HfS2 (P-3m1) with 4.17% of the Hf sites occupied by Nb (6.2×10²⁰ cm⁻³), bulk layered crystal, periodic array of neutral dopants, at the undoped r2SCAN+rVV10 lattice, site symmetry 2/m, no spin-orbit coupling by LAK on r2SCAN+rVV10 geometries (remark: not checked against measurements; another form is close in energy, and other methods may prefer it) -> atom-projected weight of Nb at the conduction band edge E_C 24 %, CB edge exchange splitting (minority spin minus majority spin) 0.073 eV